DFT results

Calculations on a surface Hf atom (bonded to 6 O, and to O of the adsorbate; 1.8 Å below the adsorbate-free surface's top heavy atom) beside intact adsorbed HCOOH on hydroxylated monoclinic HfO2(-111), with 2.3 terminal OH and 2.3 bridging OH per nm² (coverage 0.76 per nm²) with PBEsol ΔSCF on r2SCAN+rVV10 geometries (remark: its lab check passed, but had no case like this; its calibration, in a metal, may not carry over; at best metastable, as a reacted form is lower; less sure for a transition metal in a compound) yield a Hf 4f7/2 core-electron binding energy (CEBE) from the adsorbate-free substrate's vacuum level on a scale anchored to one measured line of 21.19 eV.